Calculated properties

1. HfN (space group Fm-3m), free-standing 0.43 nm diameter [111] nanowire, 10 atoms per repeat, as Hf5N5, 300 K, current along the wire: RPBE on rescaled r2SCAN geometries (remark: not checked against measurements) ballistic Landauer conductance at μ − EF = -0.2 eV 0.414 G₀, ballistic Landauer conductance at μ − EF = -0.1 eV 0.0541 G₀, ballistic Landauer conductance at μ − EF = +0.1 eV 0.0221 G₀, ballistic Landauer conductance at μ − EF = +0.2 eV 0.395 G₀
2. PtSi (space group Pnma), isolated [010] nanowire with a diameter of 1.35 nm, made, wire stoichiometry Pt17Si17, 34 atoms in the 1D unit cell, temperature 300 K, axial current flow: r2SCAN (remark: not checked against measurements) ballistic Landauer conductance at μ − EF = -0.2 eV 8.48 G₀, ballistic Landauer conductance at μ − EF = -0.1 eV 9.35 G₀, ballistic Landauer conductance at μ − EF = +0.1 eV 7.55 G₀, ballistic Landauer conductance at μ − EF = +0.2 eV 7.29 G₀
3. Ru2Si (space group Pnma), free-standing 0.61 nm diameter [010] nanowire, 9 atoms per repeat, as Ru6Si3, 300 K, current along the wire: PBEsol on rescaled r2SCAN geometries (remark: not checked against measurements) ballistic Landauer conductance at μ − EF = -0.2 eV 2.95 G₀, ballistic Landauer conductance at μ − EF = -0.1 eV 2.75 G₀, ballistic Landauer conductance at μ − EF = +0.1 eV 4.16 G₀, ballistic Landauer conductance at μ − EF = +0.2 eV 3.14 G₀
4. Pt2Al3 (space group P-3m1), isolated [2-1-10] nanowire with a diameter of 0.49 nm, made, wire stoichiometry Al3Pt2, 5 atoms in the 1D unit cell, temperature 300 K, axial current flow: PBEsol + non-self-consistent spin-orbit coupling on rescaled r2SCAN geometries (remark: not checked against measurements; partly reconstructed from the ideal cut) ballistic Landauer conductance at μ − EF = -0.2 eV 2.99 G₀, ballistic Landauer conductance at μ − EF = -0.1 eV 3.00 G₀, ballistic Landauer conductance at μ − EF = +0.1 eV 3.00 G₀, ballistic Landauer conductance at μ − EF = +0.2 eV 2.94 G₀
5. TaN (space group Fm-3m), isolated [100] nanowire with a diameter of 0.61 nm, made, wire stoichiometry Ta6N6, 12 atoms in the 1D unit cell, temperature 300 K, axial current flow: PBEsol on rescaled r2SCAN geometries (remark: not checked against measurements; partly reconstructed from the ideal cut) ballistic Landauer conductance at μ − EF = -0.2 eV 5.50 G₀, ballistic Landauer conductance at μ − EF = -0.1 eV 5.06 G₀, ballistic Landauer conductance at μ − EF = +0.1 eV 5.12 G₀, ballistic Landauer conductance at μ − EF = +0.2 eV 4.98 G₀
6. OsAl (space group Pm-3m), isolated [111] nanowire with a diameter of 0.45 nm, made, wire stoichiometry Al3Os3, 6 atoms in the 1D unit cell, temperature 300 K, axial current flow: PBEsol + non-self-consistent spin-orbit coupling on rescaled r2SCAN geometries (remark: not checked against measurements) ballistic Landauer conductance at μ − EF = -0.2 eV 3.56 G₀, ballistic Landauer conductance at μ − EF = -0.1 eV 3.97 G₀, ballistic Landauer conductance at μ − EF = +0.1 eV 3.99 G₀, ballistic Landauer conductance at μ − EF = +0.2 eV 3.82 G₀
7. MoP (space group P-6m2), isolated [0001] nanowire with a diameter of 2.05 nm, made, wire stoichiometry Mo37P36, 73 atoms in the 1D unit cell, temperature 300 K, axial current flow: r2SCAN (remark: not checked against measurements; magnetic here, unlike the bulk, perhaps spuriously; functionals differ widely on its moments; its moments gain little, and may vanish with more k-points) ballistic Landauer conductance at μ − EF = -0.2 eV 18.4 G₀, ballistic Landauer conductance at μ − EF = -0.1 eV 17.8 G₀, ballistic Landauer conductance at μ − EF = +0.1 eV 18.2 G₀, ballistic Landauer conductance at μ − EF = +0.2 eV 17.8 G₀
8. Al2Sc (space group Fd-3m), isolated [110] nanowire with a diameter of 0.46 nm, made, wire stoichiometry Al3Sc2, 5 atoms in the 1D unit cell, temperature 300 K, axial current flow: PBEsol on rescaled r2SCAN geometries (remark: not checked against measurements) conductance in the ballistic limit 1.36 G₀, ballistic conductance per unit cross-sectional area 0.633 ×10¹⁵ S/m², ballistic conductance per area normalized to the bulk value 1.16, ratio of electrical conductivity to that of the bulk for a common constant relaxation time 0.923, ratio of majority-spin to total ballistic conductance 32 %